Simulation summary

r2SCAN+rVV10 gives a Cl atom (in Cl3Ti; bonded to Ti) of the adsorbed product of the step O-H* + TiCl4 → O-TiCl3* + HCl on hydroxylated bixbyite Y2O3(111), with 3.1 bridging OH per nm² (coverage 0.52 per nm²) (remark: the product may have lower forms) a bond length Cl-Ti of 2.29 Å and a height above the adsorbate-free surface's top heavy atom of 2.7 Å.